Calculated properties

| formula | symmetry | functional | result |
|---|---|---|---|
| C₉H₆O₄Zn | P2₁/c, No. 14 | r2SCAN+rVV10 | electron effective mass along a direction 25° from [101] 3.2 m_e; electron effective mass along a direction 32° from [101̄] 3.9 m_e; effective electron mass in the b direction 6.2 m_e |
| Cs3SrAg2(SCN)7 | I-42m | r2SCAN | energy spacing of the two uppermost valence bands 0.00 eV |
| Zn₄Au₃MgSr₂ | P4̄m2, No. 115 | r2SCAN | worst-axis resistivity scaling figure of merit ρ0 × λ 28.4 ×10⁻¹⁶ Ω m² |
| Al₁₁W₄ | P1̄, No. 2 | r2SCAN | Re(ε) at 633 nm 13; imaginary relative permittivity (2nk) at 633 nm 19 |